When Ba2PbZr3O9 in P4/mmm (at 5 GPa) is calculated with LAK (remark: doubtful), the conduction-band effective mass is 0.91 m₀.
When tetragonal Sr2ZrSnO6 in P4/mmm is calculated with r²SCAN, the conduction-band effective mass is 0.38 m₀.
When rhombohedral AuBiSbCl in R3m (at a pressure of 1 GPa) is calculated with SCAN, the conduction-band effective mass is 0.27 m₀.
When HfSiO4 in F-43m is calculated with GGA-PBE, the conduction-band effective mass is 0.64 m₀.